Simulation summary

When cleavage on the (111) plane of CdSe in F-43m (cut between atomic planes 2.65 Å apart, with Cd outermost on one side and Se on the other) is calculated with r²SCAN (remark: may depend on the slab's thickness), the rigid separation energy (rigidly separated, far apart) is 2.031 J/m².

When decohesion at a (111) layer of molybdenum atoms substituting for iridium in cubic Ir in Fm3̄m, #225 (3.91 Mo per nm² or 1 per 4 primitive cells of the plane, neutral cell, cut between atomic planes 2.22 Å apart) is calculated with r²SCAN, the rigid separation energy (at a rigid opening of 0.25 Å) is 0.571 J/m², the rigid separation energy (at a rigid opening of 0.45 Å) is 1.409 J/m², the rigid separation energy (at a rigid opening of 0.65 Å) is 2.263 J/m², the rigid separation energy (at a rigid opening of 0.9 Å) is 3.176 J/m², the rigid separation energy (at a rigid opening of 1.4 Å) is 4.371 J/m² and the rigid separation energy (at a rigid opening of 2.2 Å) is 5.124 J/m².

When decohesion at a (111) layer of manganese atoms substituting for copper in cubic Cu in Fm3̄m, #225 (6.03 Mn per nm² or 1 per 3 primitive cells of the plane, neutral cell, cut between atomic planes 2.06 Å apart) is calculated with r²SCAN, the rigid separation energy (at a rigid opening of 0.25 Å) is 0.277 J/m², the rigid separation energy (at a rigid opening of 0.45 Å) is 0.689 J/m², the rigid separation energy (at a rigid opening of 0.49 Å) is 0.776 J/m², the rigid separation energy (at a rigid opening of 0.65 Å) is 1.123 J/m², the rigid separation energy (at a rigid opening of 0.9 Å) is 1.610 J/m² and the rigid separation energy (at a rigid opening of 1.4 Å) is 2.309 J/m².

When cleavage along the (011̄2) plane of hexagonal N1 Ta1 in P6̄m2, #187 (WC-type structure, cut between atomic planes 0.42 Å apart, with N outermost on one side and Ta on the other) is calculated with r²SCAN (remark: r2SCAN probably overstates the clean faces' magnetism), the rigid separation energy (at a rigid opening of 0.15 Å) is 0.331 J/m², the rigid separation energy (at a rigid opening of 0.3 Å) is 1.122 J/m², the rigid separation energy (at a rigid opening of 0.45 Å) is 2.137 J/m², the rigid separation energy (at a rigid opening of 0.52 Å) is 2.640 J/m², the rigid separation energy (at a rigid opening of 0.6 Å) is 3.215 J/m² and the rigid separation energy (at a rigid opening of 0.8 Å) is 4.566 J/m².